Simulation summary

formula & space group & theory & remark & volume [Å³ per atom] \\
\hline
La6TiNbBi10 & P-31m & PET-OMat-S (machine-learned potential) & - & 30 \\
MoGa2SbO8 & Cmmm & MACE-MPA-0 (machine-learned potential) & not the ground state & 11 \\
SbSe2 & P-3m1 & r2SCAN+rVV10 & - & 26 \\
ScTiPd2 & P4/mmm & r2SCAN & - & 17 \\